Within PBEsol, RuCoNi2 (Imm2, orthorhombic) (+1.5% strain applied along the [001] axis) is found to have a net magnetic moment of 0.8 μB per atom.